Computed values

1. a-InGaZnO4 (low density, 5.24 g/cc), O atom (bonded to 1 In, 2 Ga and 1 Zn at 1.85 to 2.36 Å), sample 3, generated by quenching, no defect introduced: LAK on r²SCAN geometries (remark: such values missed their lab check; a learned potential made the glass) oxygen-17 quadrupolar coupling C_Q -2.95 MHz